SnOS (P213), neutral Cu interstitial, 24-atom cell, from the pure elements | TPSS (remark: doubtful: it includes the strain energy of another functional's geometry) | E_f: 1.72 eV
germanium-I, Si substitutional, 1/32 substitution | DFT (PBE) | lattice constant a: 5.757 Å | mean dopant-site bond length (CN = 4): 2.448 Å | volume change per atom: -0.523 %
Mo3ReS5Te3 (Cm), sheet, 1 layer | DFT (PBEsol) (remark: doubtful) | work function: 4.74 eV
CaZn5O6 (#156), neutral O vacancy (site 2 of 6), 36 atoms per supercell, pure elements as reference | r²SCAN+D3(BJ)-ATM (remark: doubtful: it includes the strain energy of another functional's geometry) | E_f: 4.34 eV